DFT results

Q: What does MACE-MPA-0 (machine-learned potential) give for the (010) surface of CaBi2O4 (Fdd2) (8.9 Å film)?
A: The γ_surf is 0.50 J m⁻².

Task: estimate the SevenNet-l3i5 (machine-learned potential) result for a (001)-oriented surface of SnLa (Cmcm) (thickness t = 8.8 Å).
Answer: γ_surf 0.58 J m⁻²

Task: estimate the HSEsol result for a (101)-oriented surface of PdRhLa₄ (P4/mcc) (thickness t = 7.1 Å) (remark: doubtful: it includes the strain energy of another functional's geometry).
Answer: γ_surf 0.84 J m⁻²

Task: estimate the HSE06 hybrid DFT result for a (010)-oriented surface of ZrSc₅N₆ (C2/m) (thickness t = 9.5 Å) (remark: doubtful: it includes the strain energy of another functional's geometry).
Answer: γ_surf 2.91 J m⁻²

Q: What does r2SCAN meta-GGA give for a (110)-oriented surface of Nb₂Mg₂O₇ (C2/m) (thickness t = 15.5 Å)?
A: The γ_surf is 0.77 J m⁻².

Task: estimate the DFT (PBEsol) result for the (001) surface of Hf2Au8Zn (Immm) (12.7 Å film).
Answer: γ_surf 1.59 J m⁻²

Q: What does EAM (force field) give for the (001) surface of Co3PdNi (Cmcm) (8.1 Å film)?
A: The γ_surf is 1.71 J m⁻².

Q: What does DFT (PBEsol) give for the (101) surface of VW4Si3 (I4/mcm) (10.7 Å film)?
A: The γ_surf is 2.71 J m⁻².

Task: estimate the rev-vdW-DF2 result for a (001)-oriented surface of W₄VSi₁₀ (Fmmm) (thickness t = 11.3 Å) (remark: doubtful: it includes the strain energy of another functional's geometry).
Answer: γ_surf 2.63 J m⁻²

Q: What does DFT (PBEsol) give for the (010) surface of Fr2Tl3I5 (C2/m) (5.1 Å film)?
A: The γ_surf is 0.11 J m⁻².

Q: What does DFT-LDA give for the (10-11) surface of Pd2NiSn4 (R-3m) (14.4 Å film) (remark: doubtful: it includes the strain energy of another functional's geometry)?
A: The γ_surf is 1.06 J m⁻².

Task: estimate the r2SCAN meta-GGA result for a (010)-oriented surface of BiIn₂IrO₈ (Cmmm) (thickness t = 6.9 Å) (remark: not the ground state).
Answer: γ_surf 0.57 J m⁻²

Q: What does r2SCAN meta-GGA give for the (100) surface of Sc4CNO2 (I4/mmm) (9.0 Å film)?
A: The γ_surf is 1.21 J m⁻².

Task: estimate the HSE06 hybrid DFT result for a (100)-oriented surface of ZnAuMg₆ (I4/mmm) (thickness t = 4.6 Å) (remark: doubtful: it includes the strain energy of another functional's geometry).
Answer: γ_surf 0.76 J m⁻²

Q: What does SevenNet-l3i5 (machine-learned potential) give for a (112̄0)-oriented surface of CrCuS₂ (R3m) (thickness t = 3.5 Å)?
A: The γ_surf is 0.38 J m⁻².

Task: estimate the DFT (PBEsol) result for a (110)-oriented surface of Cu₄Pt (I4/mmm) (thickness t = 3.9 Å).
Answer: γ_surf 1.96 J m⁻²